Computed values

- aqueous cleavage of the Si-Si bond of Si(AsH2)(SiH3)(OH)-SiH3 (a cluster model of silicon with arsenic) by water, microsolvated by 3 additional waters, in pure water, direct adduct-free channel: ωB97M-V/C-PCM//B3LYP-D4 (remark: this method missed its lab check) largest free energy barrier at 25 °C measured from the reactants or any preceding minimum 119.9 kJ mol⁻¹, log₁₀(k_TST/s⁻¹) per bond (pure H₂O, 25 °C) -8.2
- α-cristobalite SiO₂ (101) with a trimethylsiloxy grafting density of 2.4 nm⁻² and a surface OH density of 2.4 nm⁻², surface Si atom (bonded to O and 2 C, and to O of the adsorbate; 1.4 Å below the adsorbate-free surface's top heavy atom) beside reacted benzaldehyde (turned into C8H9O (with CH3 from the slab, on Si)), adsorbate coverage of 0.61 per nm²: r2SCAN on r2SCAN+rVV10 geometries (remark: one of several forms of this termination; other products may be lower) initial-state Bader charge of Si (no core hole) 3.00 e, net Bader charge of the core-ionized silicon atom, core-hole charge included 2.61 e
- gas-phase oxidative addition MoCp2 + SiH4 → MoH(SiH3)Cp2: r2SCAN-D4//ωB97X-D3(BJ) (remark: the same calculation in ωB97M-V missed its lab check on transition metals' reaction enthalpies) ΔH of reaction at 298 K -142.5 kJ mol⁻¹
- amorphous InGaZnO4 of low density (5.24 g/cm³), O atom (bonded to 1 In and 2 Ga; 3.53 Å from the defect) at an O vacancy holding one H (charge -1; as H on metal; the missing O was bonded to 2 Ga and 1 Zn; nearest metals Zn at 1.5 Å, Ga at 1.7 Å, Ga at 2.1 Å, In at 3.3 Å and In at 3.8 Å): HSE06 on r2SCAN geometries (remark: such values missed their lab check; a learned potential made the glass; metals trap two of the electrons, and in HSE06 such forms are almost never as stable as charge +1) C_Q (e²qQ/h) of ¹⁷O 6.18 MHz
- Ni₂Si (Pnma), isolated [001] wire in vacuum, 0.48 nm in diameter,, 12 atoms/cell, cell formula Ni₈Si₄, 300 K, I ∥ wire axis: RPBE on rescaled r2SCAN geometries (remark: not checked against measurements; functionals differ widely on its moments; its moments gain little, and may vanish with more k-points) ballistic conductance at -0.2 eV relative to the Fermi level 2.77 G₀, ballistic conductance at -0.1 eV relative to the Fermi level 3.14 G₀, ballistic conductance at +0.1 eV relative to the Fermi level 2.06 G₀, ballistic conductance at +0.2 eV relative to the Fermi level 2.42 G₀
- a-InGaZnO (In:Ga:Zn = 2:1:1), Ga atom (bonded to 4 O; 3.86 Å from the defect) at an O vacancy holding one H (charge -1; as H on metal; the missing O was bonded to 2 In and 1 Ga; nearest metals In at 1.9 Å, Ga at 2.1 Å, In at 2.3 Å, Zn at 2.7 Å and Zn at 3.2 Å): LAK on r2SCAN geometries (remark: such values missed their lab check; a learned potential made the glass; it may ionize in a larger cell; metals trap two of the electrons, and in HSE06 such forms are almost never as stable as charge +1) C_Q(⁷¹Ga) 18.9 MHz
- unpassivated Pt(111) surface, reaction Ru(dmbd)(CO)3 → C9H9O3Ru* + H* (dissociative adsorption; dmbd = 2,3-dimethylbutadiene), lateral cell area of 1.07 nm²: rev-vdW-DF2//r2SCAN+rVV10 (remark: not checked against measurements; its electronic state is in doubt) reactant adsorption energy (negative if bound) -2.28 eV, overall reaction energy, from the separated reactants to the product -2.11 eV
- AlCl₃ on AlN(0001) carrying F at a 3:4 ratio to the top Al atoms, molecular adsorption, coverage 1.00 nm⁻²: RPBE-D3//r2SCAN+rVV10 (remark: not checked against measurements; partly dissociated, with a bond stretched by over 18%; the slab has an unscreened polarization field; at best metastable, as a reacted form is lower in r2SCAN+rVV10; a bond of the surface opens) ΔE_ads relative to ½ Al₂Cl₆(g) -2.55 eV
- amorphous gallium zinc oxide with an atomic Ga:Zn ratio of 1:5, Zn atom (bonded to 4 O and 1 H; to 4 O without the defect; 2.23 Å from the defect) at interstitial H (charge -1; as H on metal; nearest metals Zn at 1.6 Å, Zn at 1.7 Å, Zn at 2.2 Å, Zn at 2.8 Å and Zn at 3.2 Å): LAK on r2SCAN geometries (remark: such values missed their lab check; a learned potential made the glass; usually not the lowest form at this charge; includes a lasting rearrangement of the glass) C_Q(⁶⁷Zn) -25.4 MHz
- amorphous indium gallium oxide with an atomic In:Ga ratio of 1:2, Ga atom (bonded to 5 O; to 6 O without the defect; 2.34 Å from the defect) at an O vacancy (charge 0; the missing O was bonded to 1 In and 3 Ga; nearest metals In at 1.8 Å, Ga at 1.9 Å, Ga at 2.3 Å, Ga at 2.3 Å and Ga at 3.2 Å): LAK on r2SCAN geometries (remark: such values missed their lab check; a learned potential made the glass) C_Q(⁷¹Ga) -22.4 MHz
- bixbyite In₂O₃ (Ia3̄), interstitial N (Nᵢ), charge 0, C1 symmetry, atom: the defect's N, with 1 O and 3 In as neighbours: DFT (r2SCAN) Einstein frequency along the stiffest axis (all other atoms fixed) 849 1/cm, Einstein wavenumber along the intermediate principal axis (all other atoms fixed) 588 1/cm, Einstein wavenumber along the softest principal axis (all other atoms fixed) 337 1/cm
- OH-terminated β-Ga₂O₃(010) with 5.8 terminal and 5.8 bridging hydroxyls per nm², O atom (in GaHO; bonded to H and Ga) of the adsorbed product of the step (O)2GaEt* + H2O → (O)2Ga(OH)* + C2H6 (earlier: GaEt3 binds at O-H and loses Et as C2H6, then the grafted group loses Et as C2H6 to another O-H), adsorbate coverage of 0.73 per nm²: r2SCAN on r2SCAN+rVV10 geometries (remark: the product may have lower forms) initial-state Bader charge of O (no core hole) -1.26 e, net Bader charge of the core-ionized oxygen atom, core-hole charge included -0.80 e, change in adsorbate Bader electron population from the ground state to the core-hole state (overestimates electron transfer) 0.24
- TaN (P6̄m2), WC-type phase, compressed in the [101̄0] direction under uniaxial stress conditions: DFT (r2SCAN) transverse strain along [1̄21̄0] at 0.8% compressive strain 0.2 %, transverse strain along [1̄21̄0] at 2% compressive strain 0.6 %, transverse strain along [1̄21̄0] at 4% compressive strain 1.2 %, transverse strain along [1̄21̄0] at 6% compressive strain 1.9 %, transverse strain along [1̄21̄0] at 8% compressive strain 2.7 %, transverse strain along [1̄21̄0] at 10% compressive strain 3.7 %
- GaN, Li replacing Ga (Li_{Ga}), charge +1, spin 3/2, about Cs symmetry, nucleus: Ga with 4 N at 1.92 to 1.96 Å, 3.84 Å from the atom with the most spin, mean of 3 alike: PBEsol on HSE06 geometries (remark: a lower, rearranged state exists; the ground state is unsure) C_Q(⁶⁹Ga) -10.4 MHz, spin density integrated over the atom's Voronoi cell 0.002 electrons
- AlHI₂* → AlI₂* + H* on Al/Co-terminated CoAl(110): harmonic transition-state theory on r2SCAN+rVV10//rev-vdW-DF2 (remark: the same calculation in rev-vdW-DF2 missed its lab check on barriers; a bond is so stretched that an adsorbate may be little more than its pieces; only an estimate, as no saddle converged; the slab's lower magnetic state isn't used) common logarithm of the rate constant of the back reaction in s⁻¹ per site, at 300 °C and unit coverages 4.0
- Mg atom inserted into amorphous Si₂N₂O, in the +2 charge state, mean over the most stable site of each cell: DFT (r2SCAN) (remark: this method missed its lab check; a learned potential made the glass; the guest binds to a flaw of the glass in some cells) distance between Mg and the closest atom 1.95 Å